Computed values

Task: estimate the HSE06 on r2SCAN geometries result for an O atom (bonded to 2 In and 1 Ga; 2.97 Å from the defect) at an O vacancy (charge +2; the missing O was bonded to 1 In and 3 Zn; nearest metals Zn at 2.0 Å, Zn at 2.1 Å, In at 2.3 Å, Zn at 2.6 Å and In at 3.2 Å) in amorphous InGaZnO4 (a-InGaZnO4) (remark: such values missed their lab check; a learned potential made the glass; the sign means little, as η is near 1).
Answer: ¹⁷O quadrupole coupling constant (C_Q) 3.91 MHz

Q: What does r2SCAN with semicore states give for an O atom (bonded to 1 In and 3 Zn at 1.97 to 2.11 Å) in In-Zn-O in the amorphous phase (In:Zn at. ratio 1:3) (defect-free, melt-quenched sample 1) (remark: such values missed their lab check; a learned potential made the glass)?
A: The ¹⁷O quadrupole coupling constant (C_Q) is -2.38 MHz.

Q: What does DFT (r2SCAN) give for an O atom (bonded to 3 In and 1 Ga; 3.42 Å from the defect) at an O vacancy holding one H (charge +1; as H on metal; the missing O was bonded to 2 In and 2 Zn; nearest metals Zn at 2.0 Å, In at 2.2 Å, In at 2.2 Å, Zn at 2.5 Å and Zn at 3.5 Å) in a-InGaZnO (In:Ga:Zn = 2:1:1) (remark: such values missed their lab check; a learned potential made the glass)?
A: The ¹⁷O quadrupole coupling constant (C_Q) is -3.43 MHz and the EFG asymmetry parameter η is 0.17.

Task: estimate the DFT (r2SCAN) result for an O atom (bonded to 4 Zn; 2.83 Å from the defect) at an O vacancy holding two H (charge 0; as two H on metals; the missing O was bonded to 1 In, 1 Ga and 2 Zn; nearest metals Ga at 1.8 Å, Zn at 1.8 Å, Zn at 2.5 Å, In at 2.9 Å and Zn at 3.5 Å) in a-InGaZnO (In:Ga:Zn = 1:3:6) (remark: such values missed their lab check; a learned potential made the glass; includes a lasting rearrangement of the glass).
Answer: ¹⁷O quadrupole coupling constant (C_Q) 1.78 MHz and EFG asymmetry parameter η 0.87

Task: estimate the r2SCAN with semicore states result for an O atom (bonded to 3 In at 2.10 to 2.16 Å) in amorphous In2O3 (defect-free, quenched sample 3) (remark: such values missed their lab check; a learned potential made the glass).
Answer: ¹⁷O quadrupole coupling constant (C_Q) 4.00 MHz

Task: estimate the LAK on r2SCAN geometries result for an O atom (bonded to 2 In and 1 Zn; 3.42 Å from the defect) at interstitial H (charge -1; as H on metal; nearest metals In at 1.8 Å, In at 2.2 Å, Zn at 2.4 Å, In at 2.5 Å and In at 3.1 Å) in a-InGaZnO (In:Ga:Zn = 4:2:3) (remark: such values missed their lab check; a learned potential made the glass; usually not the lowest form at this charge).
Answer: ¹⁷O quadrupole coupling constant (C_Q) 4.48 MHz

Task: estimate the LAK on r2SCAN geometries result for an O atom (bonded to 3 In; 2.99 Å from the defect) at an O vacancy (charge 0; the missing O was bonded to 3 In and 1 Zn; nearest metals In at 1.9 Å, In at 2.0 Å, In at 2.4 Å, Zn at 2.7 Å and Ga at 3.6 Å) in a-InGaZnO (In:Ga:Zn = 4:1:1) (remark: such values missed their lab check; a learned potential made the glass; it may ionize in a larger cell).
Answer: ¹⁷O quadrupole coupling constant (C_Q) 3.86 MHz

Q: What does DFT (r2SCAN) give for an O atom (bonded to 3 In and 1 Zn; 3.79 Å from the defect) at interstitial H (charge +1; as a hydroxyl; nearest metals Zn at 2.3 Å, Zn at 2.5 Å, Zn at 2.5 Å, In at 2.6 Å and Ga at 2.7 Å) in amorphous In-Ga-Zn oxide (In:Ga:Zn = 1:1:4) (remark: such values missed their lab check; a learned potential made the glass)?
A: The ¹⁷O quadrupole coupling constant (C_Q) is -2.45 MHz and the EFG asymmetry parameter η is 0.60.

Q: What does HSE06 on r2SCAN geometries give for an O atom (bonded to 2 In and 1 Zn; 3.77 Å from the defect) at an O vacancy (charge 0; the missing O was bonded to 2 In and 1 Zn; nearest metals In at 1.3 Å, In at 2.2 Å, Zn at 2.8 Å, Ga at 3.2 Å and In at 3.5 Å) in a-InGaZnO (In:Ga:Zn = 3:1:1) (remark: such values missed their lab check; a learned potential made the glass; includes a lasting rearrangement of the glass)?
A: The ¹⁷O quadrupole coupling constant (C_Q) is 4.56 MHz.

Task: estimate the LAK on r2SCAN geometries result for an O atom (bonded to 2 In and 2 Zn; 2.76 Å from the defect) at an O vacancy holding two H (charge +2; as one H on metal and a hydroxyl; the missing O was bonded to 1 In, 1 Ga and 1 Zn; nearest metals Zn at 1.7 Å, Ga at 2.0 Å, In at 2.8 Å, Zn at 3.3 Å and Zn at 3.3 Å) in a-InGaZnO (In:Ga:Zn = 5:1:6) (remark: such values missed their lab check; a learned potential made the glass).
Answer: ¹⁷O quadrupole coupling constant (C_Q) 1.85 MHz

Q: What does HSE06 on r2SCAN geometries give for an O atom (bonded to 3 Ga at 1.87 to 1.92 Å) in amorphous Ga2O3 (defect-free, quenched sample 2) (remark: such values missed their lab check; a learned potential made the glass)?
A: The ¹⁷O quadrupole coupling constant (C_Q) is 6.00 MHz.